Calculated properties

compound  symmetry  system  functional  result
Ga4NP2As  Amm2  at 8 GPa  DFT-PBEsol  a-axis length 3.608 Å; lattice parameter b 7.331 Å; length of lattice vector c 10.28 Å; D_calc 5.250 g/cm³; average nearest-neighbour interatomic distance 2.126 Å; avg. 1NN shell distance (Ga site) 2.191 Å
Li5Ni9As7  P-6  -  DFT-PBE  a-axis length 9.361 Å; length of lattice vector c 3.804 Å